compound, space group, system, method, remark, ΔE_sub [eV]
cubic Pt7Cu, Fm-3m, "Pd_Pt (next to 12 Pt), 1 in 28", DFT-r2SCAN, -, 0.01
rhombohedral Ti5C4O, R-3m, "P_C (site 1 of 2), 1 in 16", DFT-PBEsol, -, 1.41
La8Bi3Te4Se, R-3m, "Sb substituting for Bi, 1 in 6", DFT-r2SCAN, -, -0.56
tetragonal SrAgAl6, P4/mmm, "Zn_Ag, 1 in 4", DFT-HSE06, -, 0.29
triclinic Ti3Se5, P-1, "P_Se (site 3 of 5), 1 in 20", PET-OMat-S (machine-learned potential), -, 0.82
TiSn2PtSe8, P3m1, "Ta substituting for Sn (site 1 of 2), 1 in 6", DFT-PBEsol, doubtful: it includes the strain energy of another functional's geometry, -1.36
tetragonal Cs2NaLiTe2, P-4m2, "I_Te, 1 in 8", SOGGA, -, 0.67
monoclinic InAl3As2Sb2, Cm, "Hg_In, 1 in 4", BEEF-vdW, -, 1.25